First-principles data

Q: What does HISS give for a Cu-for-Al substitution in rhombohedral perovskite lanthanum aluminate (net spin 0 μB at charge +2 and 1 μB at charge +1) (remark: the spin is unsure; a lower electronic state was found; such values missed their lab check)?
A: The vertical transition energy for radiative electron capture, initial charge state +2 is 4.83 eV and the vertical photoionization energy for hole emission from charge state +2 is 1.33 eV.

Task: estimate the HSE result for Al on Ga's site next to a vacancy of Zn in InGaZnO4 (space group P2/m) (with its cations ordered, net spin 1 μB at charge -1 and 0 μB at charge -2) (remark: one charge is never the lowest (negative U); such energies were too low in their lab check).
Answer: vertical transition energy for radiative electron capture, initial charge state -1 0.48 eV, vertical optical ionization energy, electron to the conduction band, initial charge state -2 2.64 eV, vertical emission energy for radiative hole capture at charge state -2 0.38 eV and vertical photoionization energy for hole emission from charge state -1 2.54 eV

Task: estimate the r²SCAN result for a S-for-O substitution adjacent to H in an interstitial position in beta-gallium oxide (space group C2/m) (on the O site with 3 Ga neighbours at a mean 1.91 Å, net spin 1 μB at charge +2 and 0 μB at charge +1) (remark: one charge is never the lowest (negative U); the pair isn't bound at some charges; such energies were too low in their lab check).
Answer: vertical transition energy for radiative electron capture, initial charge state +2 2.08 eV

Q: What does HISS give for a C-for-O substitution in HZO (HfZrO4) (space group Pc) (on the O site with 1 Hf + 2 Zr neighbours at a mean 2.11 Å, net spin 0 μB at charge 0 and 1 μB at charge -1, in a metastable form at charge -1) (remark: one charge is never the lowest (negative U); a lower electronic state was found; the host also self-traps holes; such values missed their lab check)?
A: The vertical emission energy for radiative hole capture at charge state -1 is 2.22 eV.

Task: estimate the r²SCAN result for Cl on O's site in monoclinic ZrO2 (space group P21/c) (on the O site with 3 Zr neighbours at a mean 2.09 Å, net spin 0 μB at charge +3 and 1 μB at charge +2, in a metastable form at charge +2) (remark: it has rearranged away from the named sites; the same atoms are lower as another defect; one charge is never the lowest (negative U); one charge would lose its carrier to a band; such energies were too low in their lab check).
Answer: vertical transition energy for radiative electron capture, initial charge state +3 1.04 eV

Task: estimate the HISS result for a vanadium-for-Y substitution in cubic yttrium oxide (on the Y site with 6 O neighbours at a mean 2.28 Å, net spin 1 μB at charge +1 and 2 μB at charge 0) (remark: such values missed their lab check).
Answer: vertical transition energy for radiative electron capture, initial charge state +1 2.35 eV and vertical optical ionization energy, electron to the conduction band, initial charge state 0 4.99 eV

Q: What does HISS give for Ga on Si's site next to a vacancy of Si in 4H-SiC (space group P63mc) (on the hexagonal site of Si and the hexagonal site of Si, net spin 2 μB at charge -1 and 3 μB at charge -2) (remark: the same atoms are lower as another defect; the spin is unsure; may be a broken-symmetry spin state; the pair isn't bound at some charges; such values missed their lab check)?
A: The vertical transition energy for radiative electron capture, initial charge state -1 is 1.22 eV, the vertical optical ionization energy, electron to the conduction band, initial charge state -2 is 1.74 eV, the vertical emission energy for radiative hole capture at charge state -2 is 1.94 eV and the vertical photoionization energy for hole emission from charge state -1 is 2.47 eV.

Task: estimate the r²SCAN result for W on Hf's site next to a vacancy of Hf in monoclinic HfO2 (space group P21/c) (net spin 1 μB at charge +1 and 0 μB at charge 0, in a metastable form at charge 0) (remark: one charge is never the lowest (negative U); such energies were too low in their lab check).
Answer: vertical transition energy for radiative electron capture, initial charge state +1 2.12 eV